Simulation summary

CuAgHf (I4mm, No. 107); HSE06; mean atomic volume: 16.9 Å³ per atom
Bi4Te4SeS (P2/m); LDA; mean atomic volume: 30.4 Å³ per atom
HgCa2O2Cl2 (C2/m, No. 12); LDA; CBM effective mass: 0.54 m0
Sn2Nb3Hf (Amm2, No. 38); TM; DOS near E_F (about ±0.4 eV): 0.694 states/eV per atom; alloy formation enthalpy from the I4/mmm parent compounds Nb2Sn and Hf2Sn: 17.64 meV/atom
ordered Ba0.75Sr0.25 (I4/mmm, No. 139); rMS-RPBEl; formation enthalpy: 0.02 eV atom⁻¹
ordered Zn0.5Hg0.5PbO3 (R3, No. 146); r2SCAN; mean atomic volume: 13.3 Å³ per atom
B2Ga2Al3As7 (R3m); PBEsol; mean atomic volume: 20.1 Å³ per atom
Zn2MgSrSi2 (C2/m, No. 12); HISS; DOS near E_F (about ±0.4 eV): 0.102 states/eV per atom
ordered CdS0.2Se0.4Te0.4 (R3m, No. 160); LDA (remark: doubtful: it includes the strain energy of another functional's geometry); formation enthalpy: -0.38 eV atom⁻¹
Cd4Mg3S5Se2 (R3m, No. 160); PBEsol; min. optical phonon freq. at Γ (imag. as negative): 23.27 cm⁻¹; relative permittivity ε_r (electronic contribution, averaged over directions): 5.472; direction-averaged lattice contribution to the thermal conductivity at 300 K: 6.910 W/mK; κ_L (⊥ c, 300 K): 8.343 W/mK; c-axis lattice thermal conductivity at 300 K: 4.043 W/mK; isotropic average of the lattice thermal conductivity tensor at 300 K in the absence of isotopic disorder: 7.132 W/mK
ordered Zr0.5Ti0.5NbN2 (Pmmm, No. 47); r2SCAN; formation enthalpy: -1.51 eV atom⁻¹
TiMnF6 (P-1, No. 2); HSE06; calculated VBM–CBM gap: 3.49 eV
YLu2F3Br6 (C2/m); r²SCAN+D3(BJ); calculated VBM–CBM gap: 4.13 eV
ordered BaMg0.5Cd0.5Pt2In (C222, No. 21); PBEsol; crystallographic density D_x: 10.23 g/cm^3; mean distance to the closest neighbouring atom: 2.835 Å; a: 6.229 Å; unit-cell parameter b: 11.90 Å; cell length c: 6.223 Å; average bond length from Mg to its 4 closest atoms: 2.707 Å
Al4PAs2Sb (P-4m2); r²SCAN+D3(BJ) (remark: doubtful); directionally averaged hole effective mass (harmonic mean): 0.289 m0
GaBa2K2BO6 (Cm, No. 8); GW (G0W0@r²SCAN); calculated VBM–CBM gap: 4.58 eV
SiO2 (P21/c), -0.75% biaxial strain in the (100) plane; r2SCAN; min. optical phonon freq. at Γ (imag. as negative): 20.58 cm⁻¹; relative permittivity ε_r (electronic contribution, averaged over directions): 2.205; n_∞ (orientational average): 1.485 [measured: unstrained SiO2 (amorphous): electronic permittivity 2.13 (293 K, square of refractive index); unstrained SiO2 (quartz, P3121): refractive index 1.544 (optical frequencies)]
HfGeTe (P4/nmm, No. 129); optB88-vdW; formation enthalpy: -0.65 eV atom⁻¹
Ga4SrO7 (C2/c, No. 15), uniaxial [001] strain of +1.6%, laterally clamped; MACE-MPA-0+D3(BJ) (machine-learned potential); min. optical phonon freq. at Γ (imag. as negative): 69.38 cm⁻¹
K2CdBrCl3 (Cm); PBEsol; static ε_r: 8.0
ZrCaN2 (R-3m, No. 166), under 3 GPa; r2SCAN; mean atomic volume: 13.1 Å³ per atom
ordered Mg0.25Zn0.5Cd0.25Te (Pm, No. 6); HSE06; calculated VBM–CBM gap: 2.15 eV
Co4ZrTaSi4 (Cmmm); PBEsol; formation enthalpy: -0.73 eV atom⁻¹
HfZrGe2Sb2 (Imma); PBEsol; isotropic aggregate V_P: 4.926 km s⁻¹; aggregate shear-wave velocity V_S: 2.992 km s⁻¹; Debye temperature derived from elastic moduli: 360.3 K
NiCrBaAs2 (I-4m2, No. 119), under 12 GPa; r2SCAN; a: 3.835 Å; cell length c: 12.51 Å; crystallographic density D_x: 7.180 g/cm^3; mean distance to the closest neighbouring atom: 2.530 Å; distance from nickel to the closest atom in its first coordination shell: 2.353 Å; maximum distance from Ni to its first-shell neighbors: 2.353 Å
ZnLiRbO2 (I-4m2, No. 119); PBEsol; mean atomic volume: 13.8 Å³ per atom
Ni2HfSi2 (I4/mmm, No. 139), under 10 GPa; r2SCAN (remark: without LO-TO splitting); ω_max(Γ): 560 cm⁻¹
AuCa2 (Cmce, No. 64), +0.5% strain applied along the [100] axis; r²SCAN+SOC; calculated VBM–CBM gap: 0.00 eV
ScCsTe2 (P6_3/mmc, No. 194); r2SCAN; mean atomic volume: 36.3 Å³ per atom
Hg2Pb3SeTe4 (R-3m, No. 166); TM; formation enthalpy: -0.25 eV atom⁻¹
CdNi4Sb (C2/m, No. 12); PBEsol; DOS near E_F (about ±0.2 eV): 0.743 states/eV per atom; G_Hill: 27.30 GPa; aggregate Young's modulus Y (VRH): 77.63 GPa; ν (Hill average): 0.422; isotropic aggregate V_P: 4.528 km s⁻¹; aggregate shear-wave velocity V_S: 1.667 km s⁻¹
Y4O (Pm-3m); LDA; formation enthalpy: -1.28 eV atom⁻¹